(100)-oriented Mn2Sc2CSi2 surface (I4/mmm, tetragonal), 5.7 Å film; r²SCAN (remark: doubtful); electron work function: 3.90 eV
(110)-oriented In2AuPd surface (Fm-3m, cubic), 11.7 Å film; rev-vdW-DF2; electron work function: 4.59 eV
Cu2SrAs2, slab cut parallel to the (100) plane, about 11 Å thick (on the ordered crystal's own axes), with Ag for the outermost Cu; GGA-PBEsol; electron work function: 3.95 eV
NbRuCu (I4mm), (110) surface, 11.4 Å film; HSE; electron work function: 4.57 eV
Mg3PdIn, (001) film, about 9 Å thick (on the ordered crystal's own axes), with Al for the outermost In; HSE; electron work function: 3.82 eV
(110)-oriented Ti3NbHfC5 surface (I4mm, tetragonal), 8.8 Å film; r2SCAN+D3(BJ)-ATM+SOC; electron work function: 3.98 eV
(10-10)-oriented Cu4Sc3Si2 surface (P-62m, hexagonal), 16.4 Å film; WC; electron work function: 3.14 eV
TaZr2Se6 (C2/m, monoclinic), 2D form, 1 layer; HSE06+D3(BJ); electron work function: 5.01 eV